At the DFT-r2SCAN level, CuIrS4 [P21/c] shows an EFG V_zz (Ir) of -5.53 ×10²¹ V/m² and an asymmetry parameter of the electric field gradient at Ir of 0.85.

At the DFT-r2SCAN level, Ta2Rh5Pt [Pbam, No. 55] shows an EFG V_zz (Pt) of -5.25 ×10²¹ V/m² and an asymmetry parameter of the electric field gradient at Pt of 0.13.

At the DFT-r2SCAN level, BaPtAg2In4 [R-3m] shows an EFG V_zz (Ag) of 1.05 ×10²¹ V/m².

At the DFT-r2SCAN level, La2IrAgAu [P4/nmm, No. 129] shows an EFG V_zz (Au) of -19.7 ×10²¹ V/m², an asymmetry parameter of the electric field gradient at Au of 0.00, an absolute value of eQV_zz/h at the gold nucleus of 260 MHz and a position of the highest-frequency peak in the gold NQR spectrum of 130 MHz.